First-principles data

Task: estimate the r2SCAN meta-GGA result for Hg<sub>4</sub>Ni(211) surface (space group #229) (top layer a half-occupied layer of Hg, then NiHg<sub>2</sub>).
Answer: outward relaxation of surface Hg atoms relative to the slab center -0.18 Å

Task: estimate the r2SCAN meta-GGA result for the (0001) surface of Ba3Au2 (space group R-3) (ending in half a plane of Ba over 3 Ba).
Answer: surface energy σ 0.43 J/m^2

Task: estimate the r2SCAN with HSE06 band edges result for a S-on-O substitution in theta-aluminum(III) oxide (4i site at (0.16, 0, 0.61)) (remark: further charges may be stable).
Answer: PL band width W(300 K) for electron capture by the +1 state 0.74 eV

Q: What does HSE06 hybrid DFT give for gamma-Ta<sub>2</sub>Ba<sub>4</sub>O<sub>9</sub>(10-10) surface (space group #176) (top layer 2 Ba (out of Ba<sub>2</sub>Ta<sub>2</sub>), then 2 O, O, O, 2 Ta (out of Ba<sub>2</sub>Ta<sub>2</sub>) and 2 O, from the bulk band edges)?
A: The electron affinity χ is -0.78 eV.